Simulation summary

melilite-type Ba2CoO7Si2
functional: DFT (r2SCAN)
shear elastic modulus: 39 GPa
Young's modulus: 104 GPa

AgCuMgSnTe4 in I-4
functional: r²SCAN+rVV10
cell volume per atom: 31.2 Å³/atom

orthorhombic AgSY2 in Cmcm
functional: DFT (r2SCAN)
cell volume per atom: 23.1 Å³/atom

wurtzite-derived zinc silicon nitride
functional: hybrid DFT (HSE06)
computed minimum direct band gap: 5.16 eV
ρ_calc: 4.90 g/cc
energy above the convex hull of competing phases: -184 meV atom⁻¹